Co$_2$CaCO (space group Fmmm, No. 69) by r2SCAN+rVV10 => density of states within about 0.2 eV of the Fermi level 0.470 states/eV per atom
AlInPSb (space group Pmm2, No. 25), external pressure of 2 GPa by PBEsol => density of states within about 0.2 eV of the Fermi level 0.361 states/eV per atom, mean Fermi velocity 9.504 10⁵ m/s
MoCrSi2 (space group P21) by PBEsol => density of states within about 0.2 eV of the Fermi level 0.891 states/eV per atom
A15 Cr3Pt (space group Pm-3n), started as Pm-3n by PBEsol => density of states within about 0.2 eV of the Fermi level 1.481 states/eV per atom
Al$_2$CuAg (space group Cm, No. 8) by PBEsol => density of states within about 0.2 eV of the Fermi level 0.331 states/eV per atom, mean Fermi velocity 9.456 10⁵ m/s, Drude plasma energy (mean over directions) 8.143 eV, resistivity times mean free path, ρλ (mean over directions) 8.443 10⁻¹⁶ Ω m²
CePd2Ge2 (space group I4/mmm), at 8 GPa by r²SCAN (remark: doubtful) => density of states within about 0.2 eV of the Fermi level 1.058 states/eV per atom
Ta$_3$Ge$_4$Si$_2$ (space group C2, No. 5) by WC => density of states within about 0.2 eV of the Fermi level 0.387 states/eV per atom
Ti$_2$SeS (space group Pmm2, No. 25), biaxially strained by +3.6% in the (010) plane by LDA (remark: doubtful) => density of states within about 0.2 eV of the Fermi level 0.187 states/eV per atom
AgTi$_2$ (space group I4/mmm, No. 139), external pressure of 1.5 GPa by PBEsol (remark: doubtful: the average over energy may be far from the value at the Fermi level itself, and can even change the other way) => density of states within about 0.2 eV of the Fermi level 0.693 states/eV per atom
GaReMg$_4$ (space group F$\bar{4}$3m, No. 216) by AM05 => density of states within about 0.2 eV of the Fermi level 0.938 states/eV per atom
nickeline (NiAs), initial symmetry P63/mmc by PBE => density of states within about 0.2 eV of the Fermi level 0.593 states/eV per atom
NiPdPt$_2$Fe$_2$ (space group Cm, No. 8), +3.6% [100] uniaxial strain by LDA => density of states within about 0.2 eV of the Fermi level 0.954 states/eV per atom, spin polarisation near the Fermi level -44.21 %, largest spin moment on one atom 2.789 μB, energy relative to the unstrained cell 11.36 meV/atom, uniaxial stress, positive in tension 7.734 GPa
NiCo$_4$Ge (space group P$\bar{6}$m2, No. 187), external pressure of 5 GPa by PBEsol => density of states within about 0.2 eV of the Fermi level 1.297 states/eV per atom, spin polarisation near the Fermi level -61.27 %, largest spin moment on one atom 1.456 μB
hexagonal close-packed Mo by MS2 => density of states within about 0.2 eV of the Fermi level 1.220 states/eV per atom, mean Fermi velocity 5.206 10⁵ m/s
CuLi$_2$Sb (space group Fm$\bar{3}$m, No. 225) by vdW-DF-cx => density of states within about 0.2 eV of the Fermi level 0.317 states/eV per atom, mean Fermi velocity 6.443 10⁵ m/s, elastic constant C11 40.61 GPa, elastic constant C12 56.22 GPa, elastic constant C44 56.22 GPa
CoNiSi2 (space group Pmn21), -1.5% biaxial strain in the (100) plane by r²SCAN => density of states within about 0.2 eV of the Fermi level 0.273 states/eV per atom